Simulation summary

With HSE12s+SOC, we obtain for RuPd3Ir2Si3 (Imm2) a calculated Eg of 0.00 eV. Calculations on monoclinic ordered Ca3As1.5P0.5 (Cm, No. 8) (on the lattice of Sr6As3P) with DFT-HSE06 yield a calculated Eg of 1.34 eV.